HSE run on Hf3O3N2 in Cm, oxygen vacancy defect (Vac_O), Wyckoff position 2a (0.91, 0, 0.82) finished: ε(2+/1+) − E_v = 2.18 eV, E_c − ε(2+/1+) = 2.36 eV, ε(1+/0) − E_v = 2.72 eV, E_c − ε(1+/0) = 1.83 eV, ε(0/1−) − E_v = 4.09 eV, E_c − ε(0/1−) = 0.45 eV
r2SCAN+rVV10 with HSE06 band edges run on Cd4Se3S in Pmn21, Cd vacancy, site 2a at 0 0.16 0 (remark: further charges may be stable) finished: ε(1−/2−) − E_v = 1.02 eV, E_c − ε(1−/2−) = 0.71 eV
PBE0 run on ordered Hf0.5Zr0.5O2 in Pc, yttrium–strontium defect pair (Y_Zr–Sr_Hf), ordered arrangement of the alloy atoms (remark: the host may rearrange around Sr_Hf–Y_Zr(0); the host may rearrange around Sr_Hf(+1)) finished: E_bind (Sr_Hf^1+ + Y_Zr^1- → (Sr_Hf-Y_Zr)^0, > 0 is attractive) = 0.23 eV
r2SCAN with HSE06 band edges run on Sr6YRhB6O18 in R-3, oxygen vacancy defect (Vac_O), at (0.01, 0.26, 0.19), Wyckoff 18f, defect E_form minimized over allowed chemical potentials (remark: further charges may be stable) finished: formation energy with the Fermi level at midgap = 2.82 eV
r2SCAN with HSE06 band edges run on CdAg4Si2S7 in Cc, cobalt-on-cadmium substitution (Co_Cd) (remark: further charges may be stable) finished: zero-phonon line for hole capture in charge state -1 = 1.85 eV, Franck-Condon shift d_FC for capture of a hole by a center of charge -1 = 0.29 eV, mean phonon energy E_ph for capture of a hole by the -1 charge state = 33 meV, Huang–Rhys factor S (lower bound, hole capture, q = -1) = 8.8, classical barrier for nonradiative hole capture in charge state -1 = 2.06 eV, emission peak energy for radiative hole capture in charge state -1 = 1.56 eV
r²SCAN run on parakeldyshite (ZrNa2Si2O7), (001) surface plane, NaO termination above SiO finished: energy of the lowest unoccupied surface state below the CBM = 1.37 eV, mean tensile surface stress (τ_11 + τ_22)/2 = 1.4 N/m
r2SCAN+rVV10 run on ZrTl2SeS2 in P2_1/m finished: average volume per atom = 26.1 A^3/atom
r2SCAN with HSE06 band edges run on InGa3N4 in P3m1, Mg on Ga's site, site 1b at 1/3 2/3 0.26 finished: ε(0/1−) − E_v = 0.13 eV, E_c − ε(0/1−) = 1.73 eV